Computed values

crystal, space group, system, theory, computed smallest direct gap [eV]
Mg3Cd3S4Se2, P3m1, +3% biaxial strain in the (0001) plane, M08-HX, 4.565